Simulation summary

ThAu [No. 63], biaxially strained by +1.5% in the (001) plane by r²SCAN -> longest Au–X distance (X = first-shell neighbor) 3.333 angstrom, out-of-plane strain normal to (001) -1.812 %